Relaxed structures from a DFT study of interstitial O near the interface of amorphous HfO2 on amorphous InGaZn4O7

They can include metastable forms and reference structures, such as a clean host or a free molecule. Learned potentials proposed many of the starting structures, and made any amorphous part.

A periodic cell (Ga22Hf80In22O315Zn88, charge -1, net moment 1 μB), relaxed in HSE06:
527
Lattice="11 11 0 -11 11 0 0 0 26.5684" pbc="T T T"
O 4.417 8.647 0.005
O -6.547 8.59 0.089
O 2.993 6.485 0.561
O -0.045 7.109 0.563
O 2.983 17.491 0.588
O -0.002 18.115 0.588
In 1.424 2.584 0.831
In 1.494 13.597 0.826
O -4.187 9.004 0.883
O -1.266 9.52 0.927
O 6.687 9.065 1.031
O -1.26 20.517 0.977
Zn 0.15 21.832 1.031
Zn -3.652 7.13 1.094
Zn 0.153 10.826 1.09
O -4.827 5.572 1.308
Zn -8.116 8.405 1.308
Zn 2.875 8.405 1.275
O -4.829 16.57 1.32
Zn -3.79 18.206 1.335
O 1.318 4.552 1.424
O -9.123 9.989 1.389
O 1.893 10.016 1.395
Zn -5.09 12.804 1.391
Zn 5.896 12.86 1.433
In -3.003 10.559 1.534
O -5.84 10.995 1.494
O 5.142 11.065 1.485
O 1.341 15.543 1.46
In 8.003 10.547 1.59
Zn 4.382 6.022 1.902
Zn 4.409 17.039 1.922
O -0.155 1.631 2.018
O -0.124 12.644 2.011
Zn -7.69 11.103 2.115
Zn 3.309 11.135 2.116
Zn -0.825 7.918 2.191
Zn -0.822 18.952 2.224
O -3.175 12.47 2.278
O 7.794 12.477 2.293
Zn -5.439 9.208 2.44
O -8.402 12.9 2.448
O 2.619 12.924 2.469
Zn 5.463 9.324 2.59
O -5.623 14.243 2.564
O 5.39 14.277 2.632
O -2.118 4.152 2.71
Zn -4.094 4.418 2.715
O -2.12 15.152 2.71
Zn -4.103 15.368 2.711
Ga -1.716 2.39 2.775
O -2.576 7.261 2.792
O -6.744 7.865 2.787
O 4.235 7.861 2.763
Ga -1.694 13.393 2.767
O -2.57 18.294 2.858
Zn 1.463 5.214 3.186
Zn 1.467 16.23 3.215
O 3.451 5.486 3.601
O -3.943 9.991 3.555
O 7.058 10.029 3.629
O 3.451 16.504 3.619
Zn 0.976 1.878 3.709
O 0.108 6.528 3.681
Zn 0.983 12.894 3.716
In -7.284 14.237 3.712
In 3.717 14.272 3.749
O 0.098 17.527 3.694
O -0.718 9.19 3.936
O -7.035 10.605 3.981
O 4.016 10.567 3.967
O -0.717 20.186 3.979
In -1.974 5.728 4.143
In -1.988 16.726 4.16
O 1.713 3.573 4.41
Zn -2.796 8.682 4.396
Zn -5.236 11.241 4.378
Zn 5.789 11.31 4.426
O 1.717 14.582 4.436
O -1.055 1.892 4.505
Ga 3.698 7.167 4.456
Zn 8.212 8.728 4.493
O -1.036 12.894 4.498
Ga 3.715 18.182 4.472
O -3.934 4.908 4.643
O 2.211 8.369 4.616
O -3.95 15.904 4.625
O 2.212 19.36 4.633
Zn -0.867 10.959 4.724
Zn 10.141 10.963 4.745
Ga 0.417 7.965 4.795
Ga 0.419 18.954 4.819
O -6.018 13.107 5.036
O -9.72 11.341 5.098
O 1.308 11.346 5.09
O 4.974 13.109 5.065
Ga -8.259 10.07 5.175
Ga 2.76 10.068 5.162
Zn -4.673 14.395 5.513
Zn 6.332 14.4 5.514
O -2.742 7.223 5.675
O -5.946 7.443 5.676
O 5.046 7.453 5.65
O -2.762 18.212 5.71
Zn 0.995 4.674 5.919
O -1.001 4.966 5.87
Zn 0.985 15.673 5.944
O -1.011 15.959 5.879
Zn -1.465 3.069 6.102
Zn -4.495 6.177 6.101
O 8.892 10.441 6.134
O -2.093 10.467 6.13
Zn -1.463 14.058 6.106
Zn -4.514 17.176 6.09
O 2.25 6.034 6.429
O -4.986 10.883 6.362
O 6.009 10.891 6.4
O 2.239 17.024 6.459
O 0.044 7.947 6.583
O 0.037 18.932 6.603
Ga 1.18 1.358 6.665
Ga 1.185 12.356 6.663
O -3.256 13.446 6.742
O 7.746 13.443 6.749
Zn -5.651 9.023 6.777
Zn 5.344 9.019 6.776
Zn -6.349 12.31 6.766
Zn 4.652 12.32 6.802
O 0.424 2.986 6.925
O -7.644 9.626 6.877
O 3.356 9.63 6.87
O 0.42 13.979 6.94
O 5.341 15.547 6.917
O -5.649 15.561 6.911
Ga -3.329 11.537 6.953
Ga 7.677 11.535 6.966
In -1.561 6.584 7.328
In -1.571 17.571 7.349
Zn -0.839 9.579 7.373
O -8.161 12.189 7.436
Zn -0.837 20.569 7.382
Zn 3.669 5.282 7.506
O 2.837 12.194 7.452
Zn 3.671 16.283 7.525
O 0.14 0.27 7.726
Zn 1.868 7.538 7.665
O 0.156 11.268 7.732
Zn 1.867 18.53 7.685
O -3.381 5.548 8.002
O -3.373 16.531 8.031
O -4.67 8.358 8.369
O 6.324 8.353 8.372
In -4.429 14.676 8.441
In 6.566 14.684 8.446
Ga -8.337 10.456 8.473
Ga 2.66 10.459 8.473
O -5.751 13.033 8.493
O 5.245 13.039 8.523
Zn 0.64 3.899 8.719
O -0.313 5.598 8.725
Zn 0.642 14.9 8.737
O -0.321 16.592 8.747
O -1.613 8.402 8.761
O 1.48 9.062 8.847
O -3.307 11.272 8.757
O 7.702 11.268 8.768
O -1.621 19.396 8.769
O 1.474 20.064 8.847
O 2.601 4.134 8.933
O 3.494 6.889 8.896
O 3.498 17.886 8.908
O 2.6 15.138 8.963
Zn -7.68 13.346 9.214
Zn 3.313 13.349 9.239
Ga 0.252 0.915 9.457
Zn -6.375 8.357 9.497
Zn 4.622 8.357 9.493
Ga 0.254 11.925 9.459
In -4.265 6.476 9.63
O -6.807 10.254 9.609
O 4.189 10.255 9.609
Zn 5.731 11.546 9.635
Zn -5.265 11.554 9.632
In -4.268 17.461 9.646
O -0.313 2.586 9.797
In 7.69 9.344 9.818
In -3.301 9.354 9.812
O -8.954 11.749 9.845
O -0.306 13.592 9.823
O 2.046 11.751 9.857
O -5.643 15.89 10.047
O 5.366 15.901 10.058
In -0.055 8.956 10.309
In -0.063 19.942 10.306
O -0.883 10.883 10.397
O 10.124 10.866 10.396
Zn -2.74 12.356 10.45
Zn 8.248 12.359 10.439
O -3.628 14.123 10.412
O 7.366 14.129 10.408
In 3.312 5.499 10.47
Ga -0.722 5.937 10.459
In 3.321 16.502 10.495
Ga -0.736 16.924 10.482
O -2.566 6.131 10.877
O -4.931 8.002 10.875
O 6.056 7.988 10.879
O -2.577 17.116 10.906
O -6.907 13.072 11.034
O 0.52 7.134 11.07
O -4.094 10.988 11.098
O 6.897 10.984 11.101
O 4.082 13.083 11.059
O 0.507 18.129 11.08
Zn -5.42 14.34 11.376
Zn 5.575 14.346 11.388
O -2.061 8.876 11.489
In -7.668 10.969 11.543
In 3.323 10.972 11.549
O -2.081 19.861 11.498
Zn -2.573 4.28 11.626
O -0.576 4.56 11.693
Zn -2.581 15.264 11.659
O -0.581 15.552 11.719
Zn -0.243 2.632 11.756
Zn -0.242 13.622 11.787
O -9.404 9.789 11.927
O 1.589 9.795 11.935
O 2.293 4.594 12.069
O 3.712 6.899 12.086
O 2.309 15.606 12.113
O 3.713 17.932 12.065
Zn 2.057 7.95 12.186
Zn 9.406 10.616 12.245
Zn 2.047 18.941 12.181
Zn -1.579 10.621 12.261
O -1.925 12.598 12.317
O 9.076 12.597 12.288
Zn -8.245 13.665 12.379
Zn 2.745 13.664 12.409
Zn -2.682 7.398 12.553
Ga 5.16 7.939 12.605
Ga -5.836 7.951 12.6
O -6.273 9.743 12.595
O 4.703 9.724 12.584
Zn -2.702 18.387 12.579
O 1.026 1.804 12.912
Zn -4.613 10.782 12.955
Zn 6.35 10.786 12.95
O 1.025 12.827 12.966
Zn 0.543 5.458 13.074
Zn 0.55 16.433 13.092
O -5.857 15.006 13.168
O 5.145 15.017 13.188
O -4.438 7.033 13.416
O 6.538 7.015 13.443
O -2.824 4.1 13.54
O -7.286 11.927 13.453
O 3.733 11.92 13.466
Zn 3.474 5.105 13.61
O -2.831 15.09 13.576
Zn -9.959 10.822 13.674
Zn 1.047 10.854 13.71
Zn 3.473 16.075 13.681
O 1.396 7.115 13.788
O -4.464 12.614 13.789
O 6.535 12.621 13.786
O 1.388 18.1 13.788
O -1.432 6.656 13.878
O -0.792 9.965 13.889
Ga -2.734 13.263 13.901
Ga 8.263 13.276 13.858
O -1.463 17.638 13.915
O -0.807 20.945 13.87
Zn -4.501 5.094 13.97
Zn -4.525 16.069 14.015
O -3.792 9.593 14.284
O 7.16 9.593 14.278
O 2.939 3.184 14.371
Zn -0.245 8.119 14.366
O 2.953 14.176 14.401
Zn -0.262 19.096 14.354
O -0.086 4.239 14.597
Zn 4.065 10.249 14.622
Zn -6.922 10.252 14.611
O -0.091 15.248 14.628
O -6.473 8.18 14.707
O 4.515 8.2 14.729
Hf -6.204 13.231 14.672
Hf 4.803 13.228 14.697
Hf 1.106 2.644 14.917
O -8.805 9.692 14.875
O 2.181 9.699 14.903
Hf 1.127 13.686 14.997
O -1.695 12.519 15.216
O 9.306 12.519 15.165
Hf -1.709 5.253 15.344
O 3.108 5.744 15.416
Hf -2.229 10.329 15.408
Hf 8.731 10.328 15.366
Hf -1.74 16.215 15.37
Hf 2.586 18.694 15.426
Hf 2.573 7.697 15.457
Hf 6.496 7.841 15.549
Hf -4.455 7.851 15.519
O -10.035 11.809 15.544
O 3.098 16.741 15.484
O -3.709 5.894 15.597
O 0.995 11.844 15.575
O -3.735 16.895 15.636
O -6.229 11.677 16.012
O 4.762 11.686 16.03
O -5.908 14.761 16.023
O -2.51 8.347 16.136
O 5.093 14.75 16.067
O -2.548 19.356 16.119
O -2.807 3.752 16.209
O 0.653 7.898 16.176
O -2.873 14.732 16.231
O 0.649 18.943 16.169
O 7.53 11.465 16.543
O -0.705 9.979 16.625
O -3.468 11.45 16.563
O -0.761 20.985 16.601
O 1.782 3.25 16.718
Hf -9.7 10.242 16.834
O 1.812 14.339 16.787
Hf 1.339 10.301 16.89
O -5.574 6.566 16.997
O 5.412 6.607 17.036
O -5.119 9.105 16.978
O 5.862 9.115 17.021
Hf 3.339 4.572 17.074
O -1.173 6.021 17.115
O -1.199 17.026 17.137
O -8.082 8.749 17.183
O 2.914 8.788 17.201
Hf 8.725 13.067 17.216
Hf 3.408 15.613 17.182
Hf -2.302 13.072 17.294
Hf -4.38 4.721 17.373
Hf -4.408 15.736 17.414
Hf -0.868 8.032 17.505
Hf -0.927 19.041 17.459
Hf -5.152 11.076 17.661
Hf 5.846 11.068 17.676
O -0.761 3.499 18.032
O -9.071 11.664 18.038
O -0.791 14.49 17.95
O 1.944 11.758 18.063
O 2.935 6.208 18.226
Hf -6.483 7.916 18.162
Hf 4.475 7.938 18.212
O -0.873 1.009 18.282
O -0.824 12.034 18.297
O 7.261 13.862 18.33
O -3.736 13.955 18.416
O -6.147 15.277 18.444
O 3.044 17.243 18.361
Hf 0.887 2.268 18.457
Hf 0.9 13.359 18.522
O 4.949 15.289 18.528
O 0.3 20.393 18.623
O -3.288 5.821 18.728
O 0.393 9.398 18.651
O -3.309 16.844 18.816
O -2.215 8.73 18.942
O -2.264 19.622 18.941
O 2.302 3.764 19.023
O -6.226 9.842 18.962
O 4.723 9.893 18.984
O 7.491 11.278 19.01
O -3.444 11.424 19.023
O -5.979 12.431 19.115
O 2.45 14.784 19.111
Hf -1.428 5.101 19.164
O 5.104 12.49 19.217
Hf -1.369 16.095 19.188
O 0.241 6.856 19.274
O 0.356 17.867 19.318
Hf 9.343 10.579 19.563
Hf -1.616 10.686 19.628
O -5.32 7.429 19.818
O 5.623 7.425 19.858
Hf 1.841 5.642 19.974
Hf -6.843 14.156 19.981
Hf 4.217 14.211 20.09
Hf 1.863 16.646 20.088
Hf -3.295 7.716 20.297
Hf 7.234 12.984 20.323
Hf -3.321 18.557 20.296
Hf 1.05 19.733 20.34
O -2.311 3.62 20.364
Hf 1.083 8.768 20.377
Hf -3.724 13.049 20.426
O -2.244 14.685 20.436
O 0.192 15.418 20.354
O 0.646 1.983 20.479
O 2.785 7.533 20.529
Hf -6.643 10.939 20.534
O 0.722 12.895 20.494
O -8.604 10.275 20.588
O 2.435 10.271 20.649
Hf 4.387 10.996 20.581
O -0.017 4.676 20.693
O 2.73 18.556 20.744
O 8.998 12.099 20.843
O -1.996 6.403 20.925
O -1.906 12.241 20.901
O -1.829 17.413 20.907
O 3.343 4.746 21.04
O -5.149 14.479 20.993
O -0.131 21.323 21.016
O -0.096 10.331 21.072
O 5.928 14.408 21.106
O -7.658 12.629 21.155
O 3.364 12.667 21.237
O 3.522 15.884 21.239
O 8.331 9.446 21.308
O -2.633 9.573 21.305
O -4.838 11.5 21.373
O 6.211 11.523 21.436
Hf -0.958 2.72 21.545
Hf -0.761 13.886 21.548
Hf -6.251 7.376 21.657
Hf 4.627 7.46 21.683
Hf -9.402 11.719 21.829
O -6.266 9.431 21.882
O 4.788 9.505 21.897
Hf 1.598 11.69 21.892
O -4.246 8.008 22.145
O -0.026 7.987 22.07
O -0.009 19.003 22.059
O 6.66 7.835 22.207
O 1.453 5.986 22.288
O 1.358 16.869 22.282
Hf -0.734 5.883 22.43
O 5.013 5.731 22.628
O -5.154 5.886 22.581
Hf 6.696 9.963 22.629
O -3.451 13.478 22.64
Hf -4.385 10.055 22.698
O 7.864 13.532 22.655
Hf -1.14 17.202 22.831
O -0.153 1.127 22.932
O 1.737 3.194 22.93
Hf -1.088 9.927 22.89
O 1.413 14.164 22.858
Hf -4.609 15.13 22.899
Hf -0.988 20.864 22.862
Hf 3 4.641 23.03
O -9.514 9.765 23.031
O -0.188 12.124 22.966
Hf 6.503 15.049 22.974
O -3.241 16.63 22.951
O 1.547 9.758 23.096
O -0.96 15.212 23.126
Hf 2.748 15.539 23.111
O -0.663 3.936 23.157
O 3.661 18.288 23.339
Hf 1.65 18.684 23.337
O 3.55 7.73 23.413
O -2.657 5.49 23.458
Hf 1.516 7.719 23.496
O 8.342 10.813 23.567
O -2.724 10.926 23.565
O -6.439 14.372 23.61
O 4.545 14.48 23.579
O -2 19.097 23.667
O -2.131 8.305 23.8
O -8.629 11.96 23.797
O 2.347 12.005 23.836
Hf -3.826 7.083 24.07
O -5.284 11.562 24.223
Hf -3.823 18.115 24.243
O 5.759 11.676 24.283
Hf 0.568 2.48 24.465
O -0.044 6.711 24.497
O -4.921 8.88 24.479
O 6.192 8.967 24.477
O 0.198 17.811 24.512
Hf 7.798 12.478 24.604
Hf -3.342 12.573 24.58
Hf 0.5 13.355 24.553
O 2.5 5.759 24.717
Zn -1.845 4.141 24.845
O -0.259 9.742 24.818
O 2.542 16.643 24.806
O -0.257 20.675 24.845
Hf -6.973 12.871 24.874
Hf 4.097 12.896 24.861
O 7.165 14.54 24.943
O -3.842 14.654 24.882
Hf -9.172 10.42 25.026
Zn -1.848 15.144 25.04
O -1.437 2.138 25.081
Hf 1.849 10.415 25.076
O -1.512 13.153 25.077
O -2.112 17.09 25.137
O -5.332 6.104 25.207
O 5.649 6.149 25.238
O 2.246 19.424 25.183
Hf -7.021 7.15 25.4
Hf 3.939 7.197 25.363
O 2.027 8.381 25.388
O 2.407 13.926 25.53
O 2.406 2.929 25.596
O 0.036 4.128 25.708
Hf -1.129 8.117 25.66
O 0.104 15.056 25.733
Hf -1.067 19.036 25.68
O -7.331 11.006 25.767
O 3.688 11.04 25.754
O -2.791 7.031 25.914
Hf -5.42 10.187 26.02
Hf 5.599 10.235 26.042
O 0.825 0.916 26.053
O 0.822 11.906 26.088
O -3.016 18.653 26.149
Zn -5.055 15.415 26.241
Zn 5.937 15.418 26.241
Hf 1.124 5.701 26.318
O -3.736 11.44 26.294
O 7.346 11.388 26.306
O -5.851 13.621 26.345
Hf 1.155 16.666 26.343
O 5.067 13.669 26.41
